{"formula": "V_O with added F near the a-Al2O3/a-InGaZn4O7 interface", "case": "z = 0.1 Å into amorphous Al2O3, with z = 0 at interface 1", "xc": "HISS", "remark": "one site in one model; a nearby site is lower; a lower state of another sort isn't counted; a lower structure may be missing; not checked against measurements", "E_reaction (passivation, F2 reservoir) at E_F = E_midgap of amorphous InGaZn4O7, negative for exothermic [eV]": -4.09, "energy change on passivation from HF, evolving 1/2 H2, with the Fermi level at midgap of amorphous InGaZn4O7 (exothermic < 0) [eV]": -1.05}
{"formula": "isolated system of one neutral fluorine atom and one neutral osmium atom", "case": "positive sign corresponds to δ+ on Os, lowest electronic state obtained", "xc": "scalar-relativistic r2SCAN", "electric dipole moment μ(r = 0.2 Å) [D]": 0.34, "electric dipole moment μ(r = 0.25 Å) [D]": -0.17, "electric dipole moment μ(r = 0.3 Å) [D]": 1.00, "electric dipole moment μ(r = 0.35 Å) [D]": 0.85, "electric dipole moment μ(r = 0.4 Å) [D]": 0.55, "electric dipole moment μ(r = 0.45 Å) [D]": -0.10}
{"formula": "otherwise clean GaAs(001)-c(4×4)β", "case": "reaction C2H5* → H* + C2H4(g) (β-hydride elimination; the group's β H atom goes to a surface As atom that is bonded to its site) at the two atoms of one dimer (As-C2H5 and bare As), the block's central dimer, A_cell = 1.28 nm²", "xc": "r2SCAN+rVV10", "remark": "the saddle covers only part of the step", "ZPVE correction to the activation barrier [eV]": -0.23}
{"formula": "4H-SiC", "sg": "P63mc", "case": "vacancy of C, 4H polytype, charge +1, spin 1/2, on the quasi-cubic site of C, about Cs symmetry, nucleus: C with 4 Si at 1.85 to 1.90 Å, 1.85 Å from the atom with the most spin, mean of 2 alike", "xc": "r2SCAN on HSE06 geometries", "spin density integrated over the atom's Voronoi cell [electrons]": 0.034}
{"formula": "gas-phase reaction ZrBr(NMe2)3 → ZrBr(NMe2)2 + NMe2", "xc": "a collision-limit estimate on CCSD(T)//PBE0-D3(BJ)", "remark": "not checked against measurements", "log₁₀ of the upper-bound high-pressure-limit rate coefficient in s⁻¹ at 200 °C": -22.2, "log₁₀ of the upper-bound high-pressure-limit rate coefficient in s⁻¹ at 300 °C": -14.8, "log₁₀ of the upper-bound high-pressure-limit rate coefficient in s⁻¹ at 400 °C": -9.6}
{"formula": "orthorhombic Ni5Al3", "sg": "Cmmm, no. 65", "case": "vacancies created by randomly removing Ni atoms, c = 6.2/100 per lattice site, or 10% relative to Ni sites only", "xc": "PBEsol", "remark": "a cell changed shape, which a film might not allow", "typical Al–Al nearest-neighbor distance [angstrom]": 2.78, "typical separation of Al from its nearest Ni neighbour [angstrom]": 2.38, "typical Ni–Ni nearest-neighbor distance [angstrom]": 2.45}
{"formula": "a-SiO2 with OH coverage of 4.1 nm⁻²", "case": "surface O atom (bonded to Si, and to Zr of the adsorbate; 0.4 Å below the adsorbate-free surface's top heavy atom) beside reacted Zr(NEtMe)4 (turned into C12H34N4Zr (with H2 from the slab, on O)), adsorbed at a surface density of 0.69 × 10¹⁴ per cm²", "xc": "r2SCAN+rVV10", "remark": "one small patch, and a learned potential made the glass; the surface is metastable, as it has a lower form; other products may be lower", "oxygen–silicon bond length [angstrom]": 1.60, "d(O–Zr_ads) [angstrom]": 1.98}
{"formula": "In-Ga-Zn oxide (amorphous, 2:1:2 metal atomic ratio)", "case": "O atom (bonded to 3 In and 1 Zn; 3.23 Å from the defect) at an O vacancy (charge +2; the missing O was bonded to 3 In; nearest metals In at 2.2 Å, In at 2.9 Å, In at 3.0 Å, Zn at 3.1 Å and Ga at 3.6 Å)", "xc": "r2SCAN", "remark": "not checked against measurements; a learned potential made the glass; without the cell's charged background, about 0.2 eV higher per unit of positive charge; with the core hole its sign may differ", "initial-state oxygen 1s core-electron binding energy minus its mean value in the film without defects [eV]": 0.15, "O 1s binding energy shift in the initial-state approximation, relative to the same atom without the defect [eV]": 0.39}